Simulation summary

r²SCAN predicts that Y2Zn4Al3 in Cmce has a bare intraband plasma frequency ħω_p of 3.79 eV, a lowest bare plasma energy over all polarisations of 2.80 eV, an energy of the lowest-lying plasmon of 13.78 eV, a localized surface plasmon resonance quality factor −ε1/ε2 at 633 nm of 0.31, a solar-weighted absorptance of an optically thick sample of 35 % and a VLT (10 nm film) of 21 %.